DFT results

Hf2Al (P-62m)
functional: DFT (r2SCAN)
atomic volume: 20.2 Å^3/atom